Simulation summary

HfSiTe$_{4}$ (Cmc2$_{1}$, #36), (110) surface, 3.8 Å thick film; PET-MAD-S 1.6 (machine-learned potential); surface energy per unit area 0.34 J/m²
wurtzite CdO (P6$_{3}$mc, #186), (10-10) surface, 15.7 Å thick film; DFT (LDA) (remark: doubtful: it includes the strain energy of another functional's geometry); surface energy per unit area 0.92 J/m² [experiment: CdO (Fm-3m): mean surface energy 0.5 J/m² (rough surface enthalpy from heat of dissolution of powder, heat of solution calorimetry)]
BaAu$_{2}$ (P6/mmm, #191), (11-20) surface, 4.8 Å thick film; DFT-PBEsol; surface energy per unit area 0.77 J/m²
ordered NiGe$_{0.5}$Si$_{0.5}$ (P2$_{1}$/m, #11), (010) surface, 6.8 Å thick film; DFT-PBEsol (remark: doubtful: it includes the strain energy of another functional's geometry); surface energy per unit area 1.85 J/m²
ordered Si$_{0.5}$Ge$_{0.5}$O$_{2}$ (C222$_{1}$, #20), (110) surface, 10.0 Å thick film; DFT-PBEsol (remark: doubtful: the cells may differ in a second way, such as a distortion that only some of them made, so their differences needn't come from the stated change); surface energy per unit area 0.99 J/m²
RuCuAl$_{4}$ (R-3m, #166), (11-20) surface, 8.1 Å thick film; DFT-PBE (remark: doubtful: it includes the strain energy of another functional's geometry); surface energy per unit area 1.47 J/m²
gamma''-FeN, (110) surface, 7.5 Å thick film; DFT-PBE; surface energy per unit area 1.40 J/m²
L12 FeNi$_{3}$ (Pm-3m, #221), (111) surface, 6.0 Å thick film; MEAM (force field); surface energy per unit area 1.92 J/m²
Hf$_{2}$RuNi (Fm-3m, #225), (110) surface, 4.5 Å thick film; rVV10 (remark: doubtful: it includes the strain energy of another functional's geometry); surface energy per unit area 1.87 J/m²
RuNiGe$_{2}$ (Pmc2$_{1}$, #26), (010) surface, 12.3 Å thick film; DFT-r2SCAN (remark: doubtful: it includes the strain energy of another functional's geometry); surface energy per unit area 2.61 J/m²
rock salt TiN (Fm-3m, #225), (001) surface, 16.8 Å thick film; DFT-PBE (remark: doubtful: it includes the strain energy of another functional's geometry); surface energy per unit area 1.19 J/m²
β-Sn$_{3}$N$_{4}$, (0001) surface, 3.4 Å thick film; DFT-PBEsol; surface energy per unit area 0.90 J/m²
CaTiO2Te (P3m1), (11-20) surface, 7.3 Å film; DFT-PBEsol (remark: doubtful: it includes the strain energy of another functional's geometry); surface energy per unit area 0.40 J/m²
bcc Hg, (001) surface, 5.7 Å thick film; WC; surface energy per unit area 0.34 J/m²
LiF (Fm-3m, #225), (001) surface, 4.0 Å thick film; PET-OMAD-S+D3(BJ) (machine-learned potential); surface energy per unit area 0.67 J/m² [experiment: LiF (Fm-3m): surface energy 0.34 J/m² (single crystal)]
Sn$_{6}$Ge$_{3}$PbSi$_{2}$ (C2, #5), (100) surface, 19.9 Å thick film; DFT-PBE; surface energy per unit area 0.71 J/m²
PbMgSe$_{2}$ (R-3m, #166), (11-20) surface, 4.1 Å thick film; DFT-r2SCAN; surface energy per unit area 0.25 J/m²
PdSe$_{2}$ (Pa-3, #205), (010) surface, 12.5 Å thick film; RPBE (remark: doubtful: it includes the strain energy of another functional's geometry); surface energy per unit area -0.12 J/m²
BaSrBi (I4/mmm, #139), (100) surface, 7.6 Å thick film; PET-MAD-S 1.6 (machine-learned potential); surface energy per unit area 0.45 J/m²
SrCaTi$_{2}$O$_{6}$ (I-42m, #121), (100) surface, 5.4 Å thick film; PET-OMat-S (machine-learned potential); surface energy per unit area 0.72 J/m²
GaAlAsSb (P3m1, #156), (11-20) surface, 10.6 Å thick film; PBE+D3(BJ) (remark: doubtful: it includes the strain energy of another functional's geometry); surface energy per unit area 0.66 J/m²
Ni (Fm-3m, #225), (111) surface, 6.0 Å thick film; DFT-r2SCAN (remark: doubtful: it includes the strain energy of another functional's geometry); surface energy per unit area 2.07 J/m² [experiment: Ni (fcc, Fm-3m): mean surface energy 1.8 J/m²]
TaTiRu2 (P4/mmm), (110) surface, 8.8 Å film; DFT-r2SCAN (remark: doubtful: it includes the strain energy of another functional's geometry); surface energy per unit area 2.40 J/m²
antifluorite Mg2Sn (Fm-3m), (111) surface, 7.8 Å film; DFT-PBEsol; surface energy per unit area 0.52 J/m²
Nb$_{3}$NiZn (I4mm, #107), (110) surface, 9.3 Å thick film; DFT (LDA) (remark: doubtful: it includes the strain energy of another functional's geometry); surface energy per unit area 2.35 J/m²
MnHgSSe (P3m1, #156), (11-20) surface, 4.1 Å thick film; DFT-PBEsol; surface energy per unit area 0.29 J/m²
InGaZnO$_{4}$ (R3m, #160), (11-20) surface, 5.0 Å thick film; PBEsol+D3(BJ) (remark: doubtful: it includes the strain energy of another functional's geometry); surface energy per unit area 1.65 J/m²
Zr (Fm-3m, #225), (001) surface, 6.7 Å thick film; MACE-MPA-0 (machine-learned potential); surface energy per unit area 1.33 J/m² [experiment: Zr (α (hcp), P63/mmc): mean surface energy 1.9 J/m²]
Pb$_{2}$CGe (R3m, #160), (11-20) surface, 4.1 Å thick film; DFT-PBE; surface energy per unit area 0.36 J/m²
rutile GeO$_{2}$ (P4$_{2}$/mnm, #136), (100) surface, 4.5 Å thick film; DFT-PBE; surface energy per unit area 0.74 J/m²
PtAl (P4/mmm, #123), (101) surface, 12.8 Å thick film; DFT-PBEsol (remark: doubtful: it includes the strain energy of another functional's geometry); surface energy per unit area 1.26 J/m²
ordered Ta$_{0.5}$Nb$_{0.5}$N (Imm2, #44), (010) surface, 8.6 Å thick film; DFT-PBE; surface energy per unit area 3.14 J/m²